{"formula": "hydroxylated wz-ZnO(0001) (5.6 μ-OH nm⁻²)", "case": "surface Zn atom (bonded to 3 O, and to C of the adsorbate; 1.2 Å below the adsorbate-free surface's top heavy atom) beside intact adsorbed acetylacetone (enol), coverage 0.92 per nm²", "xc": "PBEsol ΔSCF on r²SCAN+rVV10 geometries", "remark": "the slab has an unscreened polarization field; the slab's own field lowers the top's lines by roughly 0.2 eV against the substrate's; at best metastable, as a reacted form is lower; a bond of the surface opens", "core-level Zn 2p3/2 binding-energy shift (relative to the substrate's own line) [eV]": 0.26}